Crystal, Space group, System, Functional, Result, experiment
TiAl4, C2/m, -, PBE, a 9.767 angstrom; length of lattice vector b 3.277 angstrom; unit cell dimension c 6.845 angstrom; density 3.182 g/cm3; mean NN distance 2.710 angstrom; β angle of the conventional unit cell 132.1 °, -
Pb2CO3Br2, P4/mbm, -, PBEsol, a 8.277 angstrom; unit cell dimension c 9.056 angstrom, "a = 8.354, c = 9.074 Å (phosgenite type)"
WGeSi, -, "slab cut parallel to the (110) plane, ~9 Å thick", PBE, a 4.647 angstrom; length of lattice vector b 8.086 angstrom; mean NN distance 2.561 angstrom; height difference Δz between the highest and lowest atoms 7.385 angstrom, -
ReTe2, "Pa-3, #205", -, PBEsol, a 6.477 angstrom; density 10.79 g/cm3; mean NN distance 2.669 angstrom; shortest interatomic distance 2.669 angstrom, "ReTe2 (orthorhombic, Pbca): density 9.712 g/cm³ (calculated from lattice constants)"